Simulation summary

r²SCAN run on InGaZnO4 in a low-density amorphous state at 5.24 g/cm³, O atom (bonded to 1 In, 1 Ga and 1 Zn; 3.65 Å from the defect) at interstitial H (charge +1; as a hydroxyl; nearest metals Ga at 2.3 Å, Zn at 2.6 Å, In at 2.6 Å, Zn at 3.1 Å and Zn at 3.4 Å) (remark: such values missed their lab check; a learned potential made the glass) finished: quadrupole coupling C_Q of ¹⁷O = 5.14 MHz, field-gradient asymmetry η = 0.69
HSE06 on r²SCAN geometries run on non-crystalline Ga2O3, O atom (bonded to 2 Ga; 3.90 Å from the defect) at an O vacancy holding one H (charge -1; as H on metal; the missing O was bonded to 3 Ga; nearest metals Ga at 1.7 Å, Ga at 1.8 Å, Ga at 2.5 Å, Ga at 3.0 Å and Ga at 3.7 Å) (remark: such values missed their lab check; a learned potential made the glass; metals trap two of the electrons, and in HSE06 such forms are almost never as stable as charge +1; the sign means little, as η is near 1) finished: quadrupole coupling C_Q of ¹⁷O = -5.17 MHz
HSE06 on r²SCAN geometries run on amorphous In-Ga-Zn-O (In:Ga:Zn = 4:1:1), O atom (bonded to 4 In; 2.45 Å from the defect) at an O vacancy (charge +2; the missing O was bonded to 3 In and 1 Ga; nearest metals In at 2.2 Å, In at 2.3 Å, In at 2.4 Å, Ga at 2.4 Å and In at 3.1 Å) (remark: such values missed their lab check; a learned potential made the glass) finished: quadrupole coupling C_Q of ¹⁷O = 3.89 MHz
r²SCAN run on amorphous In-Ga-Zn-O (In:Ga:Zn = 3:1:2), O atom (bonded to 1 In, 1 Ga and 1 Zn at 1.89 to 2.07 Å), defect-free, quenched sample 2 (remark: such values missed their lab check; a learned potential made the glass) finished: quadrupole coupling C_Q of ¹⁷O = 4.42 MHz, field-gradient asymmetry η = 0.35
HSE06 on r²SCAN geometries run on amorphous In-Ga-Zn-O (In:Ga:Zn = 1:1:4), O atom (bonded to 1 In, 1 Ga and 1 Zn at 1.79 to 2.09 Å), defect-free, quenched sample 4 (remark: such values missed their lab check; a learned potential made the glass) finished: quadrupole coupling C_Q of ¹⁷O = 4.48 MHz
HSE06 on r²SCAN geometries run on amorphous In2O3, O atom (bonded to 3 In at 2.07 to 2.14 Å), defect-free, quenched sample 2 (remark: such values missed their lab check; a learned potential made the glass) finished: quadrupole coupling C_Q of ¹⁷O = 5.03 MHz
HSE06 on r²SCAN geometries run on amorphous In-Ga-Zn-O (In:Ga:Zn = 10:1:1), O atom (bonded to 3 In and 1 Ga; 3.32 Å from the defect) at interstitial H (charge -1; as H on metal; nearest metals In at 1.8 Å, In at 2.7 Å, In at 2.7 Å, In at 3.1 Å and In at 3.1 Å) (remark: such values missed their lab check; a learned potential made the glass; usually not the lowest form at this charge) finished: quadrupole coupling C_Q of ¹⁷O = 2.11 MHz
HSE06 on r²SCAN geometries run on amorphous In-Ga-Zn-O (In:Ga:Zn = 1:2:1), O atom (bonded to 1 In, 2 Ga and 1 Zn; 2.86 Å from the defect) at interstitial H (charge -1; as a hydroxyl; nearest metals Ga at 2.5 Å, Ga at 2.6 Å, Zn at 2.6 Å, In at 2.8 Å and Ga at 2.8 Å) (remark: such values missed their lab check; a learned potential made the glass; it may ionize in a larger cell; metals trap two of the electrons, and in HSE06 such forms are almost never as stable as charge +1) finished: quadrupole coupling C_Q of ¹⁷O = 1.74 MHz
HSE06 on r²SCAN geometries run on amorphous In-Ga-Zn-O (In:Ga:Zn = 5:1:3), O atom (bonded to 4 In; 3.50 Å from the defect) at an O vacancy (charge +2; the missing O was bonded to 4 In; nearest metals In at 2.1 Å, In at 2.4 Å, In at 2.5 Å, In at 2.6 Å and Zn at 3.7 Å) (remark: such values missed their lab check; a learned potential made the glass) finished: quadrupole coupling C_Q of ¹⁷O = -0.74 MHz
r²SCAN run on amorphous In-Ga-Zn-O (In:Ga:Zn = 2:1:1), O atom (bonded to 3 In and 1 Ga; 2.43 Å from the defect) at an O vacancy (charge +2; the missing O was bonded to 2 In and 1 Ga; nearest metals In at 2.3 Å, Ga at 2.4 Å, In at 2.4 Å, In at 2.7 Å and Ga at 3.5 Å) (remark: such values missed their lab check; a learned potential made the glass; includes a lasting rearrangement of the glass) finished: quadrupole coupling C_Q of ¹⁷O = 3.73 MHz, field-gradient asymmetry η = 0.85
LAK on r²SCAN geometries run on amorphous In-Ga oxide (In:Ga = 3:1), O atom (bonded to 3 In and 1 Ga; 2.73 Å from the defect) at an O vacancy holding one H (charge -1; as H on metal; the missing O was bonded to 3 In and 1 Ga; nearest metals In at 2.1 Å, Ga at 2.2 Å, In at 2.5 Å, In at 2.7 Å and In at 3.7 Å) (remark: such values missed their lab check; a learned potential made the glass; it may ionize in a larger cell; metals trap two of the electrons, and in HSE06 such forms are almost never as stable as charge +1) finished: quadrupole coupling C_Q of ¹⁷O = 0.92 MHz
HSE06 on r²SCAN geometries run on amorphous In-Ga-Zn-O (In:Ga:Zn = 4:2:3), O atom (bonded to 4 In; 3.17 Å from the defect) at an O vacancy holding two H (charge +2; as one H on metal and a hydroxyl; the missing O was bonded to 3 In; nearest metals In at 2.0 Å, In at 2.2 Å, In at 2.2 Å, Ga at 3.0 Å and Zn at 3.1 Å) (remark: such values missed their lab check; a learned potential made the glass) finished: quadrupole coupling C_Q of ¹⁷O = 2.93 MHz
LAK on r²SCAN geometries run on amorphous In-Zn mixed oxide with a molar In-to-Zn ratio of 1:3, O atom (bonded to 4 Zn; 3.73 Å from the defect) at an O vacancy holding one H (charge +1; as H on metal; the missing O was bonded to 2 In and 2 Zn; nearest metals In at 2.1 Å, Zn at 2.2 Å, In at 2.5 Å, Zn at 2.7 Å and Zn at 2.7 Å) (remark: such values missed their lab check; a learned potential made the glass; the sign means little, as η is near 1) finished: quadrupole coupling C_Q of ¹⁷O = 2.77 MHz
LAK on r²SCAN geometries run on amorphous In-Ga mixed oxide with a molar In-to-Ga ratio of 1:2, O atom (bonded to 1 In and 3 Ga; 3.95 Å from the defect) at interstitial H (charge -1; as a hydroxyl; nearest metals Ga at 2.5 Å, In at 2.6 Å, Ga at 2.7 Å, In at 2.7 Å and In at 3.5 Å) (remark: such values missed their lab check; a learned potential made the glass; metals trap two of the electrons, and in HSE06 such forms are almost never as stable as charge +1; includes a lasting rearrangement of the glass; the sign means little, as η is near 1) finished: quadrupole coupling C_Q of ¹⁷O = 1.55 MHz
HSE06 on r²SCAN geometries run on amorphous In-Ga-Zn-O (In:Ga:Zn = 1:1:2), O atom (bonded to 1 In and 3 Zn; 2.92 Å from the defect) at an O vacancy holding one H (charge -1; as H on metal; the missing O was bonded to 2 In and 2 Zn; nearest metals In at 1.7 Å, Zn at 1.9 Å, Zn at 2.0 Å, Zn at 2.6 Å and Zn at 3.3 Å) (remark: such values missed their lab check; a learned potential made the glass; it may ionize in a larger cell; metals trap two of the electrons, and in HSE06 such forms are almost never as stable as charge +1; includes a lasting rearrangement of the glass) finished: quadrupole coupling C_Q of ¹⁷O = 1.27 MHz